{"formula": "CaAl₂SiO₆", "sg": "C2", "xc": "r²SCAN", "bulk modulus B_0 [GPa]": 150}
{"formula": "SrLaCoCuGe₂N₂", "sg": "Pmm2", "xc": "PBEsol", "bulk modulus B_0 [GPa]": 119}